Computed values

Crystal, System, Functional, Remark, Saddle-point energy with respect to the gaseous reactant [eV]
CH3CH2OH(ads) → CH2CH2OH(ads) + H(ads) on Rh(111) at a CH2CHCH2 precoverage of 3.0 nm⁻², 1.01 nm² cell, rev-vdW-DF2, this method missed its lab check on clean surfaces' barriers; any barrier to entering the layer is left out, 0.28